First-principles data

| Compound | Symmetry | System | Theory | Remark | Result |
|---|---|---|---|---|---|
| gaseous TeCl4 | - | name: tellurium tetrachloride | binary-encounter-Bethe (BEB) theory on Hartree-Fock orbitals with an ωB97M-V threshold | not checked against measurements | total ionization cross section at an incident electron energy of 100 eV 15.4 Å²; total ionization cross section at an incident electron energy of 200 eV 11.8 Å²; total ionization cross section at an incident electron energy of 500 eV 6.74 Å²; total ionization cross section at an incident electron energy of 1000 eV 4.03 Å² |
| Ir1 Li1 | P$\bar{6}$m2, No. 187 | - | HSE06 hybrid DFT | not checked against measurements | S$_{F}$, summed over both spins 37.6 Å⁻²; Fermi velocity averaged over the Fermi surface 9.78 ×10⁵ m/s; density of states at the Fermi level 0.435 states/(eV atom) |
| amorphous InGaZnO4 of low density (5.53 g/cm³) | - | Ga atom (bonded to 4 O; 3.84 Å from the defect) at an O vacancy holding one H (charge +1; as H on metal; the missing O was bonded to 2 In and 1 Ga; nearest metals In at 2.1 Å, In at 2.2 Å, Ga at 2.9 Å, Zn at 3.8 Å and Zn at 4.1 Å) | LAK on r²SCAN geometries | such values missed their lab check; a learned potential made the glass | ⁷¹Ga C_Q -23.7 MHz |
| gas-phase reaction AlH3(N(CH3)3) → AlH2(N(CH3)3) + H | - | - | a collision-limit estimate on ωB97M-V//PBE0-D3(BJ) with Lindemann falloff | not checked against measurements | upper bound on the rate constant as log10(k/s⁻¹), 300 °C, 100 Pa N$_{2}$ -17.5 |
| the aqueous cleavage of the Si-Si bond of Si(SiH3)2(OH)-SiH3 (a cluster model of silicon) by two HF | - | 3 further explicit waters, etchant at 1 mol/L, its parts already together, associative path | ωB97M-V/SMD//B3LYP-D4 | this method missed its lab check | free energy of the pre-reaction complex with respect to the isolated reactants at 25 °C 34.2 kJ mol⁻¹; Gibbs free energy of the first transition state (Si-F bond formation and 3 H transfers) relative to the separated reactants at 25 °C 70.4 kJ mol⁻¹; Gibbs free energy of the first intermediate (adduct) relative to the separated reactants at 25 °C 64.7 kJ mol⁻¹; free energy of the Si–Si cleavage transition state TS2 at 25 °C relative to the reactants at infinite separation 104.3 kJ mol⁻¹; ΔG(IM2) relative to isolated reactants (bond cleaved, new group on central atom, T = 25 °C) 92.9 kJ mol⁻¹; product-complex free energy at 25 °C, referenced to the free reactants -85.4 kJ mol⁻¹ |
| HCHO adsorbed on the Si-terminated (112) surface of tetragonal MoSi$_{2}$ | - | - | detailed balance with unit sticking on r²SCAN+rVV10//rev-vdW-DF2 | the same calculation in rev-vdW-DF2 missed its lab check on binding energies | log10 of the desorption rate constant in s⁻¹ at 200 °C -3.1; log10 of the desorption rate constant in s⁻¹ at 300 °C 0.5; log10 of the desorption rate constant in s⁻¹ at 400 °C 2.9 |
| reaction Ru(EtCp)(dmpd)* → Ru(EtCp)* + dmpd* on Ru(0001) precovered with 5.0 H per nm² | - | 1.59 nm² cell, dmpd: 2,4-dimethylpentadienyl | harmonic transition-state theory on optB88-vdW//rev-vdW-DF2 | the same calculation in rev-vdW-DF2 missed its lab check on clean surfaces' barriers; the search may have missed a lower arrangement of the layer; DFT didn't follow the whole path; may be too fast, as any rise to the separated fragments isn't counted | 200 °C forward rate constant, log10(k/s⁻¹) 6.2; 300 °C forward rate constant, log10(k/s⁻¹) 7.3; 400 °C forward rate constant, log10(k/s⁻¹) 8.2 |
| F-terminated amorphous Al$_{2}$O$_{3}$ (7.2 F nm⁻²) | - | surface Al atom (bonded to F and 3 O, and to N of the adsorbate; 1.5 Å below the adsorbate-free surface's top heavy atom) beside intact adsorbed SiH3(NiPr2), θ = 0.90 nm⁻² | PBEsol ΔSCF on r²SCAN+rVV10 geometries | its lab check passed, but had no case like this; one small patch, and a learned potential made the glass; the surface is metastable, as it has a lower form; its calibration, in a metal, may not carry over; a bond of the surface opens | Al 2p3/2 binding energy (referenced to the vacuum level of the adsorbate-free surface, calibrated to one measured line) 81.58 eV |
| bare W(110) slab | - | (tert-butylimido)tris(dimethylamido)tantalum adsorbed on a full inhibitor layer of aniline (bound by aniline → C6H6N* + ½ H2; 2.0 per nm²), less one molecule per cell,, 10 Pa gas pressure, 1.48 nm² cell | transition-state theory on optB88-vdW//r²SCAN+rVV10 | not checked against measurements; with estimated vibrations | log10(θ) at adsorption-desorption equilibrium for the intact molecule, 250 °C, reactions ignored 0.0 |
| amorphous HfO2 with 6.7 OH per nm² | - | reaction O-H* + HfCp(NMe2)3 → O-Hf(C5H5)(NMe2)2* + HNMe2 (HfCp(NMe2)3 = (cyclopentadienyl)tris(dimethylamido)hafnium) at a full inhibitor layer of hexanethiol (bound by HexSH + OH* → C6H13S* + H2O; 4.2 per nm²), less one molecule per cell,, 1.19 nm² cell | r²SCAN+rVV10 | a surface atom is drawn up, over an unknown barrier; an unconfirmed saddle; one patch of a glass that a learned potential made | Bader net atomic charge of the reacting O at the saddle point -1.23 e; Bader net atomic charge of the reacting H at the saddle point 0.55 e; Bader net atomic charge of the reacting Hf at the saddle point 2.37 e; Bader net atomic charge of the reacting N at the saddle point -1.24 e |
| single lutetium adatom on the lutetium-terminated (010) face of CrB-structured LuSi | - | unreconstructed surface, lowest-energy termination | r2SCAN meta-GGA | this method missed its lab check on pure metals' adatoms; uses lower magnetic states in which it wasn't relaxed; this ideal face wouldn't be stable in equilibrium | migration barrier parallel to [001] 0.50 eV; Arrhenius activation energy for diffusion (formation + migration) in direction [001], stoichiometric material at 300 °C 2.88 eV; E$_{m}$ (⊥ [001]) 1.04 eV; diffusion activation energy Q = E$_{f}$ + E$_{m}$ across [001], stoichiometric crystal at 300 °C 3.42 eV |
| an extra Rh atom in amorphous Ta4N5 | - | relaxed from the largest voids, mean over sites | RPBE on r²SCAN geometries | not checked against measurements; a learned potential made the glass; the glass settled further at some sites | solution energy relative to bulk Rh 0.42 eV |
| bare RuAl(110) | - | - | rev-vdW-DF2 | - | d-band center position of Ru in the first atomic layer, with E$_{F}$ as zero -0.86 eV |
| 3R-MoS2 | R3m | interstitial O | DD-RSH-CAM | a further charge may be stable; a lower state may be missing; this method missed its lab check | single stable charge state of the dopant 0.00 e |
| amorphous Ga-Zn oxide (Ga:Zn = 1:1) | - | Ga atom (bonded to 4 O; 3.13 Å from the defect) at interstitial H (charge -1; as H on metal; nearest metals Zn at 1.6 Å, Zn at 1.9 Å, Ga at 2.2 Å, Ga at 3.0 Å and Ga at 3.1 Å) | r2SCAN meta-GGA | such values missed their lab check; a learned potential made the glass; usually not the lowest form at this charge | ⁷¹Ga C_Q -15.2 MHz; electric field gradient asymmetry parameter 0.81 |
| fcc Cu Σ11 (113)[1$\bar{1}$0] symmetric tilt GB with W at the boundary | - | GB solute coverage = 1.18 atoms nm⁻² | r2SCAN meta-GGA | this method missed its lab check | segregation energy at the most stable site, relative to the most stable site in bulk Cu (negative = bound) -0.19 eV |